First-principles data

Formula  Case  Functional  Minimum O-W distance between adsorbate O and surface W [Å]
SiMe3(OMe) adsorbed on bare W(110)  molecular adsorption, coverage 0.88 nm⁻²  rev-vdW-DF2  2.32